DFT results

Q: What does DFT-LDA give for a 2D sheet of VSe2H?
A: The VBM depth below vacuum is 5.95 eV.

Q: What does PET-OMAD-S (machine-learned potential) give for RbScSe2 (space group R3m)?
A: The K_0 is 41 GPa.

Task: estimate the WC result for zirconium titanate (space group #119) (1 + 1 superlattice).
Answer: mean atomic volume 12.7 Å^3/atom

Measurements on MgO (magnesiowustite) find a bulk modulus of 160 GPa (isothermal).
Q: What does DFT (r2SCAN) give for wurtzite MgO (space group P63mc)?
A: The K_0 is 121 GPa.

Task: estimate the DFT (PBEsol) result for Zr4SiGe (space group #125) (1 + 1 superlattice).
Answer: calculated band gap 0.00 eV

Q: What does mBEEF give for Sr4BiSbBr2 (space group #11) (2 + 2 superlattice)?
A: The hole conductivity effective mass (directional harmonic mean) is 0.607 m_e.

Task: estimate the MACE-MPA-0 (machine-learned potential) result for CoAgCu4 (space group Amm2) (1 + 1 superlattice).
Answer: enthalpy of formation 0.20 eV per atom

Q: What does N12 give for the Nb-Co-In compound Nb2Co2In (space group #127) (remark: doubtful: it includes the strain energy of another functional's geometry)?
A: The enthalpy of formation is -0.20 eV per atom.

Task: estimate the TASK result for VSnO4 (vanadium tin oxide) (space group #113) (2 + 2 superlattice).
Answer: total magnetic moment per atom 0.17 μB per atom

Task: estimate the DFT (PBEsol) result for Co2AlSi2 (cobalt aluminum silicide) (space group #164).
Answer: mean atomic volume 12.0 Å^3/atom

Q: What does DFT-LDA give for In2GaAlAs4 (space group Cm)?
A: The mean atomic volume is 25.1 Å^3/atom.

Q: What does DFT (r2SCAN) give for the Zr-Co-Pd compound Zr2Co2Pd (space group #71)?
A: The density is 8.508 g/cm^3, the mean nearest-neighbor separation is 2.412 Å, the length of lattice vector a is 4.134 Å, the cell parameter along the b axis is 5.255 Å, the unit-cell parameter c is 7.309 Å and the mean interatomic distance between palladium and its 4 nearest neighbouring atoms is 2.587 Å.

Task: estimate the DFT-LDA result for the V-Rh compound V2Rh (space group #12).
Answer: calculated band gap 0.00 eV

Task: estimate the TASK result for NaTbSe2 (sodium terbium selenide) (space group #166).
Answer: maximum local spin moment 5.810 μB

Q: What does hybrid DFT (HSE06) give for HfZrNi2Si2Ge2 (space group #25) (1 + 1 superlattice)?
A: The enthalpy of formation is -0.61 eV per atom.

Q: What does SevenNet-l3i5+D3(BJ) (machine-learned potential) give for gallium vanadate (space group #82)?
A: The mean atomic volume is 19.5 Å^3/atom.

Q: What does HSE03 give for the Mn-Cu-Co-Sn compound MnCuCo4Sn2 (space group #123) (2 + 2 superlattice) (remark: doubtful: it relaxed to a cell whose proportions differ from the given one's by over 8%)?
A: The mean atomic volume is 14.7 Å^3/atom.

Task: estimate the DFT (PBEsol) result for ZrNbMo2SiGe (space group Pm) (1 + 1 superlattice).
Answer: enthalpy of formation -0.58 eV per atom

Q: What does PET-OMat-S (machine-learned potential) give for ScNbN2 (scandium niobium nitride) (space group #194)?
A: The mean atomic volume is 11.0 Å^3/atom.

Q: What does DFT (r2SCAN) give for the Y-Au-Cd compound YAuCd (space group #123)?
A: The calculated band gap is 0.00 eV.

Q: What does PET-OMAD-S+D3(BJ) (machine-learned potential) give for LuHBr2 (space group #194)?
A: The Voigt–Reuss–Hill shear modulus is 21.76 GPa, the Young's modulus E in the Hill approximation is 54.38 GPa, the elastic modulus C11 is 122.2 GPa, the elastic modulus C12 is 28.33 GPa, the elastic modulus C13 is 7.12 GPa and the elastic modulus C33 is 43.66 GPa.

Q: What does N12 give for YLuGe2 (yttrium lutetium germanide) (space group #57) (2 + 2 superlattice)?
A: The enthalpy of formation is -0.92 eV per atom.

Task: estimate the hybrid DFT (HSE06) result for AlGaS2Te (space group #44) (1 + 1 superlattice).
Answer: calculated band gap 2.95 eV

Q: What does MACE-MPA-0 (machine-learned potential) give for the Cr-Fe-Ir-Pt compound CrFeIrPt (space group #25) (1 + 1 superlattice) (remark: not the ground state)?
A: The mean atomic volume is 13.6 Å^3/atom.